compound	symmetry	system	method	result
hexagonal ZrN	P63/mmc	-	PBE	DOS near EF (about ±0.2 eV) 0.275 states/eV per atom; avg. Fermi velocity vF 4.586 10⁵ m/s
YSc6InN8	Cmmm	+1.5% biaxial strain in the (001) plane	PBE	theoretical smallest valence-to-conduction band gap at the same k-point 0.425 eV